Computed values

- tetragonal Sm₂Zr₂O₅SeS (P4/nmm, tetragonal): DFT (r2SCAN) volume 17.5 Å³ per atom
- MgHfZr2N4 (P4/mmm), temperature: 1600: PET-MAD maximum minus minimum axial CTE (300–1600 K, uMLIP MD) 0.5 ppm/°C
- Li2Ni31O32 (P-3m1): r²SCAN+U rigidity modulus 106 GPa, E-modulus 271 GPa
- Pt2CuIn (P4/mmm): hybrid DFT (HSE06) density ρ 15.26 g/cm3, energy relative to competing phases 16 meV/atom